{"formula": "Mo₂VO₆", "sg": "P4₂/mnm, No. 136", "xc": "r2SCAN+U", "density [g/cm³]": 5.70, "states at Fermi level [per eV per atom]": 0.196}
{"formula": "Tl₅Te₂Cl", "sg": "I4/mcm, No. 140", "xc": "r2SCAN+rVV10", "density [g/cm³]": 8.51, "energy above competing phases [meV/atom]": 8, "cohesive energy [eV/atom]": 2.81}
{"formula": "FeHf₂C₂", "sg": "I4/mmm, No. 139", "xc": "DFT (r2SCAN)", "density [g/cm³]": 11.27, "energy above competing phases [meV/atom]": 144, "cohesive energy [eV/atom]": 7.25, "states at Fermi level [per eV per atom]": 0.31}
{"formula": "Y₂Mn₂Cm₂O₅Te₂F₂", "sg": "C2, No. 5", "xc": "DFT (r2SCAN)", "density [g/cm³]": 7.43, "cohesive energy [eV/atom]": 5.78}
{"formula": "CoZnO₂", "sg": "P3m1, No. 156", "xc": "r2SCAN+U", "density [g/cm³]": 5.46, "energy above competing phases [meV/atom]": 5}
{"formula": "Rh₂FeCuO₅", "sg": "P6₃/mmc, No. 194", "xc": "r2SCAN+U", "density [g/cm³]": 6.60, "energy above competing phases [meV/atom]": 35}
{"formula": "Ru₃MgSb₃", "sg": "Ia-3d, No. 230", "xc": "r2SCAN+rVV10", "density [g/cm³]": 9.22, "energy above competing phases [meV/atom]": 219, "cohesive energy [eV/atom]": 4.38, "states at Fermi level [per eV per atom]": 0.37}
{"formula": "MoV₂Se₆", "sg": "P6₃/mmc, No. 194", "xc": "vdW-DF-cx", "density [g/cm³]": 6.28, "states at Fermi level [per eV per atom]": 0.29}